Computed values

tetragonal Nb2Si (space group I4/mcm) was studied in PBE, where its crystallographic density Dx equals 7.21 g/cm³, its E_compound − E_competing phases equals 23 meV/atom, its energy of cohesion equals 6.77 eV/atom and its DOS at the Fermi level equals 0.67 per eV per atom.

YPaS2 (space group R-3m) was studied in r2SCAN, where its crystallographic density Dx equals 7.58 g/cm³, its E_compound − E_competing phases equals 14 meV/atom, its energy of cohesion equals 6.09 eV/atom and its DOS at the Fermi level equals 0.78 per eV per atom.

HfTiB2 (space group P21/m) was studied in r2SCAN, where its crystallographic density Dx equals 8.72 g/cm³, its E_compound − E_competing phases equals 55 meV/atom, its energy of cohesion equals 6.65 eV/atom and its DOS at the Fermi level equals 0.45 per eV per atom.

La2PSe (space group R-3m) was studied in r2SCAN+rVV10, where its crystallographic density Dx equals 5.78 g/cm³, its E_compound − E_competing phases equals -12 meV/atom, its energy of cohesion equals 5.80 eV/atom and its DOS at the Fermi level equals 0.39 per eV per atom.

monoclinic LiTaSiO5 (space group Cc) was studied in r2SCAN, where its crystallographic density Dx equals 5.13 g/cm³, its E_compound − E_competing phases equals 11 meV/atom and its energy of cohesion equals 6.53 eV/atom.

cubic Cs2SnI6 (space group Fm-3m) was studied in r2SCAN+rVV10, where its crystallographic density Dx equals 4.86 g/cm³, its E_compound − E_competing phases equals -34 meV/atom and its energy of cohesion equals 2.61 eV/atom.

Within PBE, rhombohedral LiSnCl3 (space group R-3) is found to have a crystallographic density Dx of 2.92 g/cm³, an E_compound − E_competing phases of 44 meV/atom and an energy of cohesion of 3.15 eV/atom.

CaPt4Ge12 (space group Im-3) was studied in r2SCAN, where its crystallographic density Dx equals 8.66 g/cm³, its E_compound − E_competing phases equals 45 meV/atom, its energy of cohesion equals 4.52 eV/atom and its DOS at the Fermi level equals 0.47 per eV per atom.

tetragonal BeP2O6 (space group I-42m) was studied in r2SCAN+rVV10, where its crystallographic density Dx equals 2.05 g/cm³, its E_compound − E_competing phases equals 32 meV/atom and its energy of cohesion equals 5.63 eV/atom.

hexagonal KSnAs (space group P63mc) was studied in r2SCAN, where its crystallographic density Dx equals 4.07 g/cm³, its E_compound − E_competing phases equals -38 meV/atom and its energy of cohesion equals 2.83 eV/atom.

Within r2SCAN+rVV10, trigonal GaSeBr (space group P3m1) is found to have a crystallographic density Dx of 4.64 g/cm³, an E_compound − E_competing phases of 13 meV/atom and an energy of cohesion of 3.22 eV/atom. In the lab, GaSeBr (phase not stated) shows a density of 3.96 g/cm³.

monoclinic KSeO2Cl (space group P21/m) was studied in r2SCAN, where its crystallographic density Dx equals 2.75 g/cm³, its E_compound − E_competing phases equals 31 meV/atom and its energy of cohesion equals 3.36 eV/atom.

Within r2SCAN, rhombohedral HfTiN2 (space group R-3m) is found to have a crystallographic density Dx of 9.95 g/cm³, an E_compound − E_competing phases of 41 meV/atom, an energy of cohesion of 7.05 eV/atom and a DOS at the Fermi level of 0.39 per eV per atom.

trigonal MgNiF6 (space group P312) was studied in r2SCAN+U, where its crystallographic density Dx equals 3.87 g/cm³.

Within r2SCAN, LiPd2Al4 (space group R-3m) is found to have a crystallographic density Dx of 5.08 g/cm³, an E_compound − E_competing phases of -3 meV/atom, an energy of cohesion of 4.12 eV/atom and a DOS at the Fermi level of 0.29 per eV per atom.

La5NS4 (space group R-3m) was studied in r2SCAN, where its crystallographic density Dx equals 5.79 g/cm³, its E_compound − E_competing phases equals 24 meV/atom, its energy of cohesion equals 5.86 eV/atom and its DOS at the Fermi level equals 0.45 per eV per atom.